| Formula | Case | Functional | Remark | ΔEB(Zr 3d5/2) relative to the substrate line [eV] | Zr 3d5/2 initial-state shift vs. the substrate line [eV] | Core-hole screening contribution to the Zr 3d5/2 BE shift relative to the substrate signal [eV] |
|---|---|---|---|---|---|---|
| clean m-ZrO₂(1̄11) | surface Zr atom (bonded to 7 O, and to F of the adsorbate; 1.6 Å below the adsorbate-free surface's top heavy atom) beside reacted SiF4 (split into F3Si (on O and Zr) and F (on Zr)), at a coverage of 0.75/nm² | r2SCAN ΔSCF on r2SCAN+rVV10 geometries | its lab check passed, but had no case like this; other products may be lower; less sure for a transition metal in a compound | 0.26 | 0.18 | 0.08 |